Computed values

| compound | symmetry | system | method | remark | result |
|---|---|---|---|---|---|
| AlTa2N3 | R3m | - | r2SCAN | - | mean atomic volume 10.7 A^3/atom |
| YRh2Zn3 | Pma2 | - | r2SCAN | - | lowest optic-mode frequency ω_opt,min 29 1/cm; maximum phonon frequency ω_max at the Gamma point (no NAC) 280 1/cm; frequency ω for in-phase motion of yttrium and its periodic copies 106 1/cm |
| NaMg2Pd2Pt | P4/mmm | compare: mixture | RPBE against the same mixture | - | energy above the competing-phase mixture (RPBE) 31 meV per atom |
| CsY3Zn4Se2 | R-3m | - | r2SCAN | - | rms electron velocity at the Fermi level 3.50 10⁵ m/s; ωp,mid/ωp,min 7.5 |
| NaCu2S2 | Pnnm | - | r²SCAN, from the optical spectrum | - | plasma frequency ωp of the free electrons 3.34 eV |
| La2B3N3 | Imm2 | - | r2SCAN | - | formation energy per atom -1.12 eV/atom |
| ordered BaHf0.875Ti0.125O3 | Amm2 | - | r2SCAN | without LO-TO splitting | top zone-centre optical mode 733 1/cm |
| RbFeSe2 | Immm | - | r²SCAN+rVV10 | - | me* 6.12 m_0 |
| NaCdSb | Pnma | - | HSE06+D3 | - | mean atomic volume 25.0 A^3/atom |
| CoIrBeSi | F-43m | - | r2SCAN | - | maximum local magnetic moment 0.83 Bohr magnetons; spontaneous magnetization 0.00 T; magnitude of the spin polarization at the Fermi level 0.0 %; ferromagnetic stabilization energy relative to the lowest competing magnetic order -52.8 meV per magnetic atom |
| KLi2F3 | P-62m | - | HSE06 | - | calculated band gap 8.24 eV |
| SrZnPF | P4/nmm | - | HSE06 | - | calculated smallest valence-to-conduction band separation at the same k-point 1.72 eV; density 4.58 g/cm³; energy above the convex hull of competing phases 6 meV per atom |